Computed values

Crystal & Space group & Method & Calculated band gap [eV] \\
\hline
monoclinic HgPt$_4$S$_5$ & P2/c & HSE06 with spin-orbit coupling & 1.66 \\